Calculated properties

Compound; Space group; Functional; Bulk modulus [GPa]
triclinic C14H34B18CoOS4; No. 1; r²SCAN+rVV10; 13